Simulation summary

amorphous HfO2 with 6.7 OH per nm², reaction C11H19O2* + H2O → Hthd + OH* at a full inhibitor layer of 2,2,6,6-tetramethyl-3,5-heptanedione (enol) (bound by Hthd + OH* → C11H19O2* + H2O; 1.7 per nm²), 1.19 nm² cell by HSE06-D3(BJ)//r2SCAN+rVV10 (remark: r2SCAN+rVV10 missed its lab check on layers' densities and losses; one patch of a glass that a learned potential made) -> energy change of reaction from isolated reactants to adsorbed products 0.84 eV, E(separated products) − E(separated reactants) 1.14 eV, desorption energy of the gaseous by-product 0.29 eV
methylated a-SiO2 slab modeling SiOCH, bearing 2.8 Si-CH3 groups and 1.4 OH groups per nm², reaction O-H* + Si(NCO)4 → O-Si(NCO)3* + HNCO, 1.45 nm² surface unit cell by HSE06-D3(BJ)//r2SCAN+rVV10 (remark: not checked against measurements; one patch of a glass that a learned potential made; the slab may have a lower form) -> energy change of reaction from isolated reactants to adsorbed products -1.27 eV, E(separated products) − E(separated reactants) -0.80 eV, ΔE_rxn (separated reactants → separated products, surface annealed) -0.93 eV, desorption energy of the gaseous by-product 0.48 eV
amorphous Al2O3 with 7.2 OH per nm², reaction SiH2Cl2 → SiH2Cl* + Cl* (with one of the surface's OH pulled off it and onto the Si, so that the unit has no bond to the surface), 1.11 nm² cell by rev-vdW-DF2//r2SCAN+rVV10 (remark: not checked against measurements; a product has no bond to the surface, and might desorb; one patch of a glass that a learned potential made; other bonds change too; the slab has a lower form) -> energy change of reaction from isolated reactants to adsorbed products -0.71 eV
wurtzite-structure (B4) CoO(0001) with 5.7 bridging OH per nm², standing in for the native oxide of cobalt, reaction O-[C3H9Si]* + HfCl4 → O-HfCl3* + [C3H9Si]Cl at a full inhibitor layer of (dimethylamino)trimethylsilane (bound by SiMe3(NMe2) + H* → SiC3H9* + C2H7N; 2.8 per nm²), less one molecule per cell,, 1.40 nm² surface unit cell by rev-vdW-DF2//r2SCAN+rVV10 (remark: not checked against measurements; this method nearly closes the oxide's gap) -> energy change of reaction from isolated reactants to adsorbed products -1.93 eV, E(separated products) − E(separated reactants) -1.49 eV
clean Cu(110) surface, reaction MoO2Cl2 → MoO2Cl* + Cl*, 1.08 nm² surface unit cell by optB88-vdW//r2SCAN+rVV10 (remark: not checked against measurements; a structure isn't fully relaxed) -> energy change from isolated reactants to adsorbed products, surface annealed -2.19 eV
clean distorted cubic-phase TaN(100), reaction Hf(NO3)4 → HfN2O7* + NO2* + NO3* (in which further bonds part too), 1.54 nm² surface unit cell by rev-vdW-DF2//r2SCAN+rVV10 (remark: not checked against measurements; a structure isn't fully relaxed; its electronic state is in doubt; other bonds change too; the ideal slab's distortion is peculiar to this cell) -> energy change of reaction from isolated reactants to adsorbed products -12.91 eV
clean Ir(111) surface, reaction HfCp(NMe2)3 → C11H22HfN3* + H* (by C-H scission; HfCp(NMe2)3 = (cyclopentadienyl)tris(dimethylamido)hafnium), 1.02 nm² surface unit cell by RPBE//r2SCAN+rVV10 (remark: not checked against measurements) -> energy change of reaction from isolated reactants to adsorbed products 0.44 eV
disordered RuO2 layer on Ru(0001), with 3.8 OH per nm² (a model of ruthenium's native oxide), reaction C2H3O2* + H2O → AcOH + OH* at a full inhibitor layer of acetic acid (bound by AcOH + OH* → C2H3O2* + H2O; 3.8 per nm²), 1.57 nm² cell by RPBE//r2SCAN+rVV10 (remark: r2SCAN+rVV10 missed its lab check on layers' densities and losses; its electronic state is in doubt; one patch of a glass that a learned potential made) -> ΔE_rxn (separated reactants → separated products, surface annealed) 0.11 eV
bare Mo(110), reaction C8H17S* → C8H17* + S* at a full inhibitor layer of 1-octanethiol (bound by OctSH → C8H17S* + ½ H2; 5.9 per nm²), 1.54 nm² cell by RPBE//r2SCAN+rVV10 (remark: r2SCAN+rVV10 missed its lab check on layers' densities and losses; the products may lie far above their lowest places) -> ΔE_r (products adsorbed on the surface) 0.54 eV
Mo native oxide, modeled as a-MoO3 with 4.1 OH/nm², reaction O-H* + MoO2Cl2 → O-MoO2Cl* + HCl at a full inhibitor layer of acetic acid (bound by AcOH + OH* → C2H3O2* + H2O; 4.1 per nm²), less one molecule per cell,, 1.46 nm² surface unit cell by HSE06-D3(BJ)//r2SCAN+rVV10 (remark: not checked against measurements; a structure isn't fully relaxed; one patch of a glass that a learned potential made; the reference layer relaxed to a lower form) -> E(separated products) − E(separated reactants) -0.27 eV
β-Si3N4(0001) with 6.0 OH and 6.0 NH per nm², carrying the product of Mo(cht)(CO)3 → Mo(cht)(CO)2* + CO, reaction Mo(cht)(CO)2* + H2 → Mo(cht)(CO)(H2)* + CO, 1.50 nm² cell by r2SCAN+rVV10 (remark: not checked against measurements; the precursor's own reaction is doubtful; the slab has a lower form) -> energy change of reaction from isolated reactants to adsorbed products 1.38 eV, E(separated products) − E(separated reactants) 1.48 eV, desorption energy of the gaseous by-product 0.11 eV
clean TiN(100) surface, reaction [CH3O]* + Mo(cht)(CO)3 → [CH3O]Mo(cht)(CO)2* + CO (Mo(cht)(CO)3 = tricarbonyl(cycloheptatriene)molybdenum) at a full inhibitor layer of trimethoxy(propyl)silane (bound by Si(nPr)(OMe)3 → SiC5H13O2* + CH3O*; 1.7 per nm²), 1.78 nm² surface unit cell by optB88-vdW//r2SCAN+rVV10 (remark: not checked against measurements; a spectator ligand has slipped on or left its metal) -> energy change of reaction from isolated reactants to adsorbed products 0.85 eV
Co(0001), with a full layer of H in fcc hollows, reaction Ru(tmm)(CO)3 → Ru(tmm)(CO)2* + CO* (Ru(tmm)(CO)3 = tricarbonyl(trimethylenemethane)ruthenium), 0.84 nm² cell by optB88-vdW//r2SCAN+rVV10 (remark: not checked against measurements) -> energy change from isolated reactants to adsorbed products, surface annealed 0.41 eV
bare W(110), reaction AlCl3 → AlCl2* + Cl* at a full inhibitor layer of butanethiol (bound by BuSH → C4H9S* + ½ H2; 6.1 per nm²), 1.48 nm² cell by optB88-vdW//r2SCAN+rVV10 (remark: not checked against measurements; the inhibitors move aside, over an unknown barrier) -> energy change of reaction from isolated reactants to adsorbed products 0.61 eV
hydroxylated rutile SnO2(110), with 4.7 terminal OH and 4.7 bridging OH per nm², reaction O-[C3H9Si]* + HfCl4 → O-HfCl3* + [C3H9Si]Cl at a full inhibitor layer of (dimethylamino)trimethylsilane (bound by SiMe3(NMe2) + H* → SiC3H9* + C2H7N; 2.3 per nm²), 1.29 nm² cell by HSE06-D3(BJ)//r2SCAN+rVV10 (remark: not checked against measurements; sensitive to the slab's thickness) -> energy change of reaction from isolated reactants to adsorbed products -0.38 eV, E(separated products) − E(separated reactants) -0.37 eV
hydroxylated monoclinic ZrO2(-111) with 4.5 bridging OH nm⁻², reaction C2H5O* + H2O → EtOH + OH* at a full inhibitor layer of ethanol (bound by EtOH + OH* → C2H5O* + H2O; 4.5 per nm²), 1.33 nm² surface unit cell by optB88-vdW//r2SCAN+rVV10 (remark: r2SCAN+rVV10 missed its lab check on layers' densities and losses) -> energy change of reaction from isolated reactants to adsorbed products -0.31 eV
AlN(0001) with its topmost Al atoms 75% NH2-capped and 25% NH3-capped, following MoO2Br2 chemisorption via N-H* + MoO2Br2 → N-MoO2Br* + HBr, reaction MoO2Br* + H2 → MoHO2* + HBr, 1.00 nm² surface unit cell by optB88-vdW//r2SCAN+rVV10 (remark: not checked against measurements; the adsorbed by-product has given its proton to another atom; the polar slab has an unscreened field; the precursor's own reaction is doubtful) -> energy change of reaction from isolated reactants to adsorbed products 1.10 eV, desorption energy of the gaseous by-product 0.42 eV
Si0.5Ge0.5(100) with OH on each dimer's Si and H on its Ge, on alternate sides of the row, reaction Ge-H* + MoO2Cl2 → Ge-MoO2Cl* + HCl, 1.22 nm² surface unit cell by HSE06-D3(BJ)//r2SCAN+rVV10 (remark: not checked against measurements; one random arrangement of the alloy) -> ΔE_rxn (separated reactants → separated products, surface annealed) -0.25 eV
NH2/H-terminated Si(100)-(2×1) (one of each per dimer, all NH2 on the same side of the dimer row), reaction N-H* + MoCl5 → N-MoCl4* + HCl at a full inhibitor layer of butanethiol (bound by BuSH + NH2* → C4H9S* + NH3; 3.4 per nm²), less one molecule per cell,, 1.18 nm² surface unit cell by rev-vdW-DF2//r2SCAN+rVV10 (remark: not checked against measurements) -> energy change of reaction from isolated reactants to adsorbed products -0.28 eV, E(separated products) − E(separated reactants) 0.02 eV
amorphous WO3 with 4.1 OH per nm² (a model of tungsten's native oxide), reaction O-H* + Mo(MeCp)(CO)2(NO) → O-Mo(CO)2(NO)* + MeCpH (Mo(MeCp)(CO)2(NO) = dicarbonyl(methylcyclopentadienyl)(nitrosyl)molybdenum), 1.46 nm² cell by r2SCAN+rVV10 (remark: not checked against measurements; one patch of a glass that a learned potential made) -> energy change of reaction from isolated reactants to adsorbed products -0.63 eV, E(separated products) − E(separated reactants) 0.04 eV, desorption energy of the gaseous by-product 0.67 eV
bare (001) face of TiSi2 in the C54 structure (Strukturbericht notation), reaction Hf(MeCp)2Me(OMe) → Hf(MeCp)2(OMe)* + Me* (Hf(MeCp)2Me(OMe) = methoxo(methyl)bis(methylcyclopentadienyl)hafnium), 1.57 nm² surface unit cell by optB88-vdW//r2SCAN+rVV10 (remark: not checked against measurements; its electronic state is in doubt; other bonds change too; the slab has a lower form) -> energy change of reaction from isolated reactants to adsorbed products -2.58 eV
clean Ru(0001) surface, reaction [C5H14NSi]* + Hf(MeCp)2Me2 → Me* + [C5H14NSi]Hf(MeCp)2Me* (Hf(MeCp)2Me2 = dimethylbis(methylcyclopentadienyl)hafnium) at a full inhibitor layer of (dimethylamino)trimethylsilane (bound by SiMe3(NMe2) → SiC5H14N* + ½ H2; 1.9 per nm²), 1.57 nm² surface unit cell by r2SCAN+rVV10 (remark: not checked against measurements) -> energy change of reaction from isolated reactants to adsorbed products 0.00 eV